Calculated properties

calcium silver silicide (Ca<sub>6</sub>Ag<sub>5</sub>Si) in Cmmm was studied in r²SCAN, where its states at the Fermi level per eV per atom of its element (Ca 3d) equals 0.51, its states at the Fermi level per eV per atom of its element (Ag 4d) equals 0.027 and its states at the Fermi level per eV per atom of its element (Si 3p) equals 0.39. Within r²SCAN, Y<sub>2</sub>PtAuAl<sub>4</sub> intermetallic in Amm2 is found to have a shear modulus of 65.9 GPa, a Young's modulus of 164 GPa, a Poisson ratio of 0.24, a density of 7.37 g/cm³, a hydrostatic bulk modulus of 103 GPa and a universal anisotropy index of 0.52. Within r2SCAN+rVV10, Mg<sub>2</sub>Sr<sub>5</sub>Sb<sub>5</sub>F in Cmcm is found to have a states at the Fermi level per eV per atom of its element (Sr 4d) of 0.031, a states at the Fermi level per eV per atom of its element (Sb 5s) of 0.004, a states at the Fermi level per eV per atom of its element (Sb 5p) of 0.074 and a states at the Fermi level per eV per atom of its element (F 2p) of 0.00. Within r²SCAN, Sr<sub>2</sub>ZnGa<sub>3</sub> intermetallic in Cm is found to have a plasma frequency of 3.37 eV, a rms Fermi velocity of 5.86 ×10⁵ m/s, a resistivity times mean free path of 26.1 ×10⁻¹⁶ Ω m², a lowest plasma frequency of 2.93 eV, a highest plasma frequency of 3.91 eV and a resistivity times mean free path along best axis of 19.9 ×10⁻¹⁶ Ω m². Ta<sub>6</sub>MnFe intermetallic in I4/mmm was studied in r²SCAN, where its energy of formation equals -0.01 eV/atom. Within r²SCAN, aluminium oxide in C2/c is found to have an electron density of states mass of 0.45 m_e, an effective density of conduction states at 300 K of 7.5e+18 per cm³, a distance to the next conduction band of 3.74 eV, a hole mass of 3.4 m_e, a hole density of states mass of 4.5 m_e and an effective density of valence states at 300 K of 2.4e+20 per cm³. Within r²SCAN, Ba<sub>2</sub>Mg<sub>2</sub>Ga intermetallic in C2/c is found to have a reflectance (450 nm) of 55 %, a reflectance (550 nm) of 55 %, a reflectance (633 nm) of 55 % and a reflectance (650 nm) of 55 %. Ca2PaPuO8 in Cmmm was studied in r²SCAN, where its energy of formation equals -3.17 eV/atom. silver aluminum tin selenide (AgAlSnSe<sub>4</sub>) in I-4 was studied in r2SCAN+rVV10, where its elastic constant (C16) equals 0.5 GPa. Within r²SCAN, USc$_{2}$Na$_{3}$Se$_{6}$ in C2/m is found to have an electron mass (along b) of 0.48 m_e, an electron mass (at 9° from a) of 0.51 m_e and an electron mass (at 9° from the normal to the ab plane) of 1.0 m_e. α-vanadium oxysulfate was studied in r2SCAN+U+rVV10, where its bulk modulus equals 62 GPa. silver vanadium fluoride (AgVF<sub>6</sub>) in R-3 was studied in r2SCAN shifted to the HSE06 gap, where its theoretical onset above band gap equals 0.00 eV, its onset of direct absorption at 10 per μm equals 2.24 eV, its direct absorption at 589 nm equals 0.00 per μm and its efficiency of an ideal solar cell 0.5 μm thick by direct absorption equals 16.5 %. YHf<sub>2</sub>Ni<sub>9</sub> intermetallic in R-3m was studied in r²SCAN, where its log moment slope with log volume equals 3.66 and its hydrostatic bulk modulus equals 182 GPa. Within r2SCAN shifted to the HSE06 gap, lanthanum silver niobium oxide (LaAgNb<sub>2</sub>O<sub>7</sub>) in I-4m2 is found to have a refractive index at 589 nm (across c) of 2.12 and a refractive index at 589 nm (along c) of 2.25. Sc3HfCu2 in P4mm was studied in r²SCAN, where its interband ε2 (3 eV) equals 8.6 and its interband ε2 (5 eV) equals 6.9. BaSrZnIn intermetallic in F-43m was studied in r²SCAN (remark: metallic, and in good metals electrons carry most of the heat), where its bulk over shear modulus equals 1.71, its longitudinal sound speed equals 3.08 km/s, its transverse sound speed equals 1.77 km/s, its mean sound speed equals 1.96 km/s, its Debye temperature equals 180 K and its minimum lattice thermal conductivity equals 0.35 W/(m K).